Calculated properties

| Crystal | Symmetry | Functional | Result |
|---|---|---|---|
| YbB4 | P4/mbm, no. 127 | r²SCAN | first-neighbor distance r(B–B) 1.63 Å; nearest-neighbour bond length d(Yb–B) 2.71 Å |
| CuNdOTe | P4/nmm, no. 129 | r²SCAN | nearest-neighbour bond length d(Nd–O) 2.36 Å; nearest-neighbour bond length d(Cu–Te) 2.65 Å |
| Au11PdLa | C2/m, no. 12 | r²SCAN | first-neighbor distance r(Au–Au) 2.73 Å; nearest-neighbour bond length d(Pd–Au) 2.76 Å; nearest-neighbour bond length d(La–Au) 3.27 Å |
| K2NaInF6 | Fm-3m | r²SCAN | nearest-neighbour bond length d(In–F) 2.07 Å; nearest-neighbour bond length d(Na–F) 2.20 Å; nearest-neighbour bond length d(K–F) 3.02 Å |
| Ag2SiS3 | Cc | r²SCAN | nearest-neighbour bond length d(Si–S) 2.07 Å; nearest-neighbour bond length d(Ag–S) 2.51 Å |
| KCa4B3O9 | Ama2, no. 40 | r²SCAN | nearest-neighbour bond length d(B–O) 1.36 Å; nearest-neighbour bond length d(Ca–O) 2.36 Å; nearest-neighbour bond length d(K–O) 2.73 Å |
| ZnCN2 | R-3m, no. 166 | r²SCAN | nearest-neighbour bond length d(C–N) 1.23 Å; nearest-neighbour bond length d(Zn–N) 2.17 Å |
| Bi2SeS2 | Immm | r²SCAN+rVV10 | nearest-neighbour bond length d(Bi–S) 2.80 Å; nearest-neighbour bond length d(Bi–Se) 2.92 Å |
| SrCa6O17P4 | R-3m, no. 166 | r²SCAN | nearest-neighbour bond length d(P–O) 1.53 Å; nearest-neighbour bond length d(Ca–O) 2.36 Å; nearest-neighbour bond length d(Sr–O) 2.78 Å |
| AgB3O5 | Pna21, no. 33 | r²SCAN | nearest-neighbour bond length d(B–O) 1.35 Å; nearest-neighbour bond length d(Ag–O) 2.39 Å |
| Mn2NbS6 | C2/m | r²SCAN+rVV10 | nearest-neighbour bond length d(Mn–S) 2.32 Å; nearest-neighbour bond length d(Nb–S) 2.46 Å |
| Mn2LaSiN | Cmcm, no. 63 | r²SCAN | nearest-neighbour bond length d(Mn–N) 1.92 Å; nearest-neighbour bond length d(Mn–Si) 2.51 Å; nearest-neighbour bond length d(La–N) 2.70 Å |
| Sr6InCrB6O18 | R-3, no. 148 | r²SCAN+U | nearest-neighbour bond length d(B–O) 1.36 Å; nearest-neighbour bond length d(Cr–O) 1.99 Å; nearest-neighbour bond length d(In–O) 2.18 Å; nearest-neighbour bond length d(Sr–O) 2.53 Å |
| VOF | Pmn21, no. 31 | r²SCAN+U | nearest-neighbour bond length d(V–O) 1.87 Å; nearest-neighbour bond length d(V–F) 2.07 Å |
| hexagonal PrO3H3 | - | r²SCAN | nearest-neighbour bond length d(O–H) 0.96 Å; nearest-neighbour bond length d(Pr–O) 2.53 Å |
| Ni5La2C3 | P4/mbm, no. 127 | r²SCAN | first-neighbor distance r(C–C) 1.36 Å; nearest-neighbour bond length d(Ni–C) 1.86 Å; nearest-neighbour bond length d(La–C) 2.85 Å |
| ZnBa2Se3 | Pnma, no. 62 | r²SCAN+rVV10 | nearest-neighbour bond length d(Zn–Se) 2.45 Å; nearest-neighbour bond length d(Ba–Se) 3.20 Å |
| kieserite-type MgSeO4·H2O | - | r²SCAN | nearest-neighbour bond length d(H–O) 0.99 Å; nearest-neighbour bond length d(Se–O) 1.63 Å; nearest-neighbour bond length d(Mg–O) 2.02 Å |
| Ba2SrP2O8 | R-3m, no. 166 | r²SCAN | nearest-neighbour bond length d(P–O) 1.53 Å; nearest-neighbour bond length d(Ba–O) 2.55 Å; nearest-neighbour bond length d(Sr–O) 2.64 Å |
| NbCuF6 | Fm-3m, no. 225 | r²SCAN | nearest-neighbour bond length d(Nb–F) 1.92 Å; nearest-neighbour bond length d(Cu–F) 2.15 Å |
| InZn2PN4 | Pmn21, no. 31 | r²SCAN | nearest-neighbour bond length d(P–N) 1.65 Å; nearest-neighbour bond length d(Zn–N) 2.02 Å; nearest-neighbour bond length d(In–N) 2.14 Å |
| Cd2HgSe3 | Cc, no. 9 | r²SCAN+rVV10 | nearest-neighbour bond length d(Cd–Se) 2.64 Å; nearest-neighbour bond length d(Hg–Se) 2.66 Å |
| Fe4MnSiB2 | I4/mcm, no. 140 | r²SCAN | first-neighbor distance r(B–B) 1.88 Å; nearest-neighbour bond length d(Fe–B) 2.15 Å; nearest-neighbour bond length d(Mn–B) 2.22 Å; nearest-neighbour bond length d(Fe–Si) 2.36 Å |
| SnCoZnO4 | Imma, no. 74 | r²SCAN+U | nearest-neighbour bond length d(Zn–O) 1.98 Å; nearest-neighbour bond length d(Sn–O) 2.04 Å; nearest-neighbour bond length d(Co–O) 2.09 Å |
| CrAgP2Se6 | C2, no. 5 | r²SCAN+rVV10 | nearest-neighbour bond length d(P–Se) 2.20 Å; nearest-neighbour bond length d(Cr–Se) 2.56 Å; nearest-neighbour bond length d(Ag–Se) 2.83 Å |
| Bi14O24S | Cm, no. 8 | r²SCAN | nearest-neighbour bond length d(S–O) 1.48 Å; nearest-neighbour bond length d(Bi–O) 2.09 Å |
| Ca3SiO5 | P63mc, no. 186 | r²SCAN | nearest-neighbour bond length d(Si–O) 1.64 Å; nearest-neighbour bond length d(Ca–O) 2.30 Å |
| Cu5Na8O10 | Cm, no. 8 | r²SCAN | nearest-neighbour bond length d(Cu–O) 1.82 Å; nearest-neighbour bond length d(Na–O) 2.28 Å |
| In2CaBa2P4 | C2/m, no. 12 | r²SCAN+rVV10 | nearest-neighbour bond length d(In–P) 2.49 Å; nearest-neighbour bond length d(Ca–P) 2.93 Å; nearest-neighbour bond length d(Ba–P) 3.31 Å |
| CuK2Br3 | Pnma, no. 62 | r²SCAN+rVV10 | nearest-neighbour bond length d(Cu–Br) 2.44 Å; nearest-neighbour bond length d(K–Br) 3.24 Å |
| RuO5P | C2/c, no. 15 | r²SCAN | nearest-neighbour bond length d(P–O) 1.53 Å; nearest-neighbour bond length d(Ru–O) 1.85 Å |
| Ba2LaCu3O7 | Pmmm | r²SCAN | nearest-neighbour bond length d(Cu–O) 1.84 Å; nearest-neighbour bond length d(La–O) 2.50 Å; nearest-neighbour bond length d(Ba–O) 2.77 Å |